Crystal  Space group  Theory  Remark  Top optical phonon [cm⁻¹]
tetragonal BaBe2Sb2  I4/mmm  MACE-MPA-0 (machine-learned potential)  without LO-TO splitting  439
cubic Fe3GaN  Pm-3m  PBEsol  doubtful: two programs disagree under PBEsol; without LO-TO splitting  600